First-principles data

When an ordered alloy with Re on 1 of 16 W sites in W [Im-3m] (neutral W15Re cell of symmetry Pm-3m, in tension along [100], other stresses relaxed) is calculated with DFT-r2SCAN, the deformation energy ΔE at 13.6% strain in tension is 262.8 meV/atom, the deformation energy ΔE at 15% strain in tension is 303.3 meV/atom and the deformation energy ΔE at 17.5% strain in tension is 370.2 meV/atom. When CdTe [F-43m] (in biaxial tension in (100), equal strains in the plane, free along its normal) is calculated with DFT-r2SCAN, the stored elastic energy when biaxially strained by 12% is 95.2 meV/atom, the stored elastic energy when biaxially strained by 14% is 124.8 meV/atom, the stored elastic energy when biaxially strained by 16% is 158.3 meV/atom and the stored elastic energy when biaxially strained by 18% is 196.7 meV/atom. We ran DFT-r2SCAN on ordered Al-for-In substitution (1 per 8 In sites) in InP (indium monophosphide) [F-43m] (neutral In7AlP8 cell of symmetry F-43m, in shear on (111) along [11-2], other stresses relaxed) and found that its energy increase ΔE relative to the unsheared crystal at 42% shear strain is 236.2 meV/atom and its energy increase ΔE relative to the unsheared crystal at 45.5% shear strain is 263.0 meV/atom. When Mo5Si3 (pentamolybdenum trisilicide) [I4/mcm] (W5Si3-type structure, in tension along [001], other stresses relaxed) is calculated with DFT-r2SCAN (remark: past the first instability in r2SCAN), the deformation energy ΔE at 40% strain in tension is 786.4 meV/atom, the deformation energy ΔE at 42.5% strain in tension is 843.2 meV/atom and the deformation energy ΔE at 45% strain in tension is 899.0 meV/atom. When ordered Pb-for-Ru substitution (1 per 16 Ru sites) in Ru (elemental ruthenium) [P63/mmc] (neutral Ru15Pb cell of symmetry P-6m2, in tension along [0001], other stresses relaxed) is calculated with DFT-r2SCAN (remark: run without spin, though a magnetic state lies lower at the highest stress), the deformation energy ΔE at 12.5% strain in tension is 208.6 meV/atom, the deformation energy ΔE at 15% strain in tension is 266.8 meV/atom and the deformation energy ΔE at 17.5% strain in tension is 323.1 meV/atom. We ran DFT-r2SCAN on CoAl (cobalt monoaluminide) [Pm-3m] (in tension along [221], other stresses relaxed) (remark: run without spin, though a magnetic state lies lower at the highest stress; past the first instability in r2SCAN) and found that its deformation energy ΔE at 17.5% strain in tension is 250.6 meV/atom, its deformation energy ΔE at 20% strain in tension is 305.7 meV/atom, its deformation energy ΔE at 22.5% strain in tension is 361.3 meV/atom, its deformation energy ΔE at 25% strain in tension is 416.8 meV/atom, its deformation energy ΔE at 27.5% strain in tension is 471.7 meV/atom and its deformation energy ΔE at 30% strain in tension is 525.3 meV/atom. We ran DFT-r2SCAN on HfB2 [P6/mmm] (AlB2-type structure, in tension along [10-10], other stresses relaxed) and found that its deformation energy ΔE at 1% strain in tension is 1.8 meV/atom, its deformation energy ΔE at 2.5% strain in tension is 10.7 meV/atom, its deformation energy ΔE at 5% strain in tension is 40.1 meV/atom, its deformation energy ΔE at 7.5% strain in tension is 82.7 meV/atom, its deformation energy ΔE at 10% strain in tension is 132.9 meV/atom and its deformation energy ΔE at 11.3% strain in tension is 160.4 meV/atom. We ran r2SCAN+rVV10 on BN (boron nitride) [P63/mmc] (layered hexagonal structure, in tension along [2-1-10], other stresses relaxed) (remark: past the first instability in r2SCAN+rVV10) and found that its deformation energy ΔE at 40% strain in tension is 1775.9 meV/atom. When AlSb (aluminium antimonide) [F-43m] (in tension along [111], other stresses relaxed) is calculated with DFT-r2SCAN, the deformation energy ΔE at 1% strain in tension is 0.9 meV/atom, the deformation energy ΔE at 2.5% strain in tension is 5.7 meV/atom, the deformation energy ΔE at 5% strain in tension is 22.0 meV/atom, the deformation energy ΔE at 7.5% strain in tension is 48.1 meV/atom, the deformation energy ΔE at 10% strain in tension is 82.7 meV/atom and the deformation energy ΔE at 12.5% strain in tension is 124.0 meV/atom. When PtAl2 (platinum dialuminide) [Fm-3m] (fluorite-type structure, in biaxial tension in (100), equal strains in the plane, free along its normal) is calculated with DFT-r2SCAN (remark: past the first instability in r2SCAN), the stored elastic energy when biaxially strained by 24% is 842.8 meV/atom, the stored elastic energy when biaxially strained by 26% is 951.9 meV/atom, the stored elastic energy when biaxially strained by 28% is 1061.5 meV/atom and the stored elastic energy when biaxially strained by 30% is 1170.9 meV/atom. When InN (indium mononitride) [P63mc] (wurtzite structure, in tension along [0001], other stresses relaxed) is calculated with DFT-r2SCAN, the deformation energy ΔE at 15% strain in tension is 193.6 meV/atom, the deformation energy ΔE at 16.3% strain in tension is 224.6 meV/atom, the deformation energy ΔE at 16.9% strain in tension is 238.3 meV/atom, the deformation energy ΔE at 17.5% strain in tension is 251.4 meV/atom, the deformation energy ΔE at 18.1% strain in tension is 265.5 meV/atom and the deformation energy ΔE at 18.8% strain in tension is 279.6 meV/atom. When Co (cobalt metal) [P63/mmc] (in biaxial tension in (10-10), equal strains in the plane, free along its normal) is calculated with DFT-PBEsol (remark: past the first instability in PBEsol), the stored elastic energy when biaxially strained by 8% is 143.6 meV/atom, the stored elastic energy when biaxially strained by 10% is 207.5 meV/atom, the stored elastic energy when biaxially strained by 11.4% is 255.0 meV/atom, the stored elastic energy when biaxially strained by 12% is 273.7 meV/atom, the stored elastic energy when biaxially strained by 13% is 306.6 meV/atom and the stored elastic energy when biaxially strained by 14% is 339.7 meV/atom. When BeTe [F-43m] (in shear on (111) along [1-10], other stresses relaxed) is calculated with DFT-r2SCAN, the energy increase ΔE relative to the unsheared crystal at 21% shear strain is 102.8 meV/atom, the energy increase ΔE relative to the unsheared crystal at 24.5% shear strain is 135.8 meV/atom, the energy increase ΔE relative to the unsheared crystal at 28% shear strain is 171.6 meV/atom, the energy increase ΔE relative to the unsheared crystal at 31.5% shear strain is 209.6 meV/atom, the energy increase ΔE relative to the unsheared crystal at 35% shear strain is 248.9 meV/atom and the energy increase ΔE relative to the unsheared crystal at 37.2% shear strain is 273.2 meV/atom. We ran DFT-r2SCAN on ordered Mn-for-Cu substitution (1 per 16 Cu sites) in Cu (copper) [Fm-3m] (neutral Cu15Mn cell of symmetry Im-3m, in tension along [110], other stresses relaxed) and found that its deformation energy ΔE at 8.1% strain in tension is 20.3 meV/atom, its deformation energy ΔE at 8.8% strain in tension is 22.4 meV/atom and its deformation energy ΔE at 10% strain in tension is 26.0 meV/atom.